First-principles data

We ran HSE12s on Sr2Ag2In(010) [No. 15] (12.2 Å film) and found that its calculated E_gap is 0.00 eV.
We ran HSE06+D3(BJ) on a sheet of Hf3PtS8 [No. 10] (2 layers) and found that its EA is 4.87 eV.
We ran HSE on the Lu_{La} defect (site 2 of 2) in La3Pt2Ge4 [No. 12] (11.1% Lu) and found that its density of states within about 0.4 eV of the Fermi energy is 0.392 states/eV per atom.
When the (11-20) surface of LiCrSe2 [R-3m] (11.0 Å film) is calculated with r²SCAN+rVV10, the total magnetic moment per atom is 0.75 μB per atom.
We ran r²SCAN+D3(BJ) on CrS2 [P-3m1] and found that its average volume per atom is 16.1 Å3/atom.
When GdCuO2(11-20) [No. 166] (5.4 Å film) is calculated with GGA-PBEsol, the surface formation energy is 1.01 J m⁻².
We ran r²SCAN+SOC on Mg2PtSn(11-20) [No. 194] (11.5 Å film) (remark: doubtful) and found that its density of states within about 0.2 eV of the Fermi energy is 0.224 states/eV per atom.
When the Al_{Ga}^{0} defect in CoGa2Al6 [No. 157] (54-atom cell, from the pure elements) is calculated with r²SCAN, the defect formation energy is 0.26 eV.
We ran r²SCAN on the Si_{O} defect (site 1 of 3) in γ-trititanium pentaoxide (1 in 20) and found that its lattice parameter along the a axis is 10.04 Å, its b-axis length is 5.176 Å, its lattice constant c is 7.384 Å, its average distance from the impurity site to the 4 nearest atoms is 2.378 Å and its atomic volume change ΔΩ/Ω0 is 4.376 %.
We ran GGA-PBEsol on KIrS2(11-20) [No. 164] (11.0 Å film) and found that its EA is 3.00 eV.
We ran GGA-PBEsol on Hg substituting for Cd (site 5 of 6) in Cd2SSe [Pmm2] (1 in 16) and found that its calculated largest energy gap near the Fermi level is 0.530 eV and its calculated energy of the lowest unoccupied state relative to the highest occupied state is 0.530 eV.
When the V_{Ta}^{0} defect (site 1 of 5) in Ta5C2N3 [No. 8] (30-atom cell) is calculated with vdW-DF3-opt1, the density of states within about 0.4 eV of the Fermi energy is 0.425 states/eV per atom.